With r2SCAN+SOC, we obtain for a tantalum atom occupying a tungsten lattice site (site 2 of 2) in WN (space group P63/mmc) (substitution level 1/16) a DOS within ~0.4 eV of EF of 0.309 states/eV per atom.

With r2SCAN meta-GGA, we obtain for CrB-type NiB a DOS within ~0.4 eV of EF of 0.288 states/eV per atom.

With DFT-LDA, we obtain for ZrN (space group Immm) a DOS within ~0.4 eV of EF of 0.336 states/eV per atom.

With DFT (PBE), we obtain for a mercury atom occupying an aluminum lattice site (site 2 of 3) in TaAl5 (space group P6322) (3.33% Hg doping) a DOS within ~0.4 eV of EF of 0.463 states/eV per atom.

With rVV10, we obtain for a bismuth atom occupying a selenium lattice site (site 2 of 5) in PtSSe (space group P3m1) (20% Bi doping) a DOS within ~0.4 eV of EF of 0.264 states/eV per atom.

Calculations on a neutral O interstitial in orthorhombic PtSi (space group Pnma) (32-atom cell) with r2SCAN meta-GGA yield a DOS within ~0.4 eV of EF of 0.197 states/eV per atom.

With r2SCAN meta-GGA, we obtain for a selenium atom occupying a phosphorus lattice site in Al2NP (space group R-3m) (substitution level 1/7) a DOS within ~0.4 eV of EF of 0.162 states/eV per atom.

With rSCAN, we obtain for InGaSb2 (space group R3m) (remark: doubtful) a DOS within ~0.4 eV of EF of 0.031 states/eV per atom.

With PBE+D4, we obtain for SrGa2H2 (space group P-3m1) a DOS within ~0.4 eV of EF of 0.060 states/eV per atom.

Calculations on substitutional iron in fcc Cu (substitution level 1/27) with DFT-LDA (remark: doubtful) yield a DOS within ~0.4 eV of EF of 0.423 states/eV per atom.

With DFT (PBE), we obtain for TaNbAsP (space group Imm2) a DOS within ~0.4 eV of EF of 0.226 states/eV per atom.

With r2SCAN meta-GGA, we obtain for a chlorine atom occupying a tellurium lattice site in Hf2S2SeTe (space group P3m1) (substitution level 1/4) a DOS within ~0.4 eV of EF of 0.276 states/eV per atom.